Calculated properties

Formula; Symmetry; System; Method; Remark; Magnetic moment [μ_B/atom]
Al3Co2Pd (110); P4/mmm, #123; 5.9 Å slab; GAM; -; 0.25
Co2NiPd3 (11-20); P3m1, #156; 6.6 Å slab; PBEsol; -; 0.88
AlNi3U2 (10-10); P6_3/mmc, #194; 4.5 Å slab; LDA; -; 0.62
Al3Fe2Ru (110); P4/mmm, #123; 6.2 Å slab; r2SCAN; -; 0.70
Fe4PdNi5; Pmmm; -; r2SCAN; -; 1.50
YMnAu4; -; (110) film, about 8 Å thick, with Ag for the outermost Au; PBEsol; -; 0.69
monoclinic FeAsO4; P21/c; (010) surface, 12.2 Å film; vdW-DF; not the ground state; 0.83
La4Mn2Ni3Pt3Si8; C2, #5; -; HSE06; -; 0.41
zinc-blende MnSe; F-43m, #216; -; SCAN; -; 2.50
HfMnSb2 (10-10); P-3m1, #164; 13.7 Å slab; HSE12; -; 1.11
NiPd3Zn2 (010); Cmmm, #65; 19.0 Å slab; PBEsol; -; 0.04
Cl6Cs2FeLi; -; (110)-cut slab, ~14 Å thick, outermost Cl replaced by I; HSE06; -; 0.47
Ti2NiAl3; P63/mmc; (10-10) surface, 8.8 Å film; PBEsol; -; 0.18
CuGeO3 (010); P2_1/c, #14; 10.1 Å slab; HSE06; doubtful: two programs disagree under PBEsol; 0.20
BaCoO8Se2; C2/m, #12; -; r2SCAN; -; 0.25
Co2Pt3; I4/mmm; (110) surface, 5.7 Å film; r2SCAN; -; 1.12